At the r²SCAN, from the Fermi surface level, PtGe4 (Ccce) shows a direction-averaged plasma frequency of 2.72 eV. According to DFT-r2SCAN, Be2PCl (I-42d) has a magnetic moment per atom of 0.0 Bohr magnetons per atom.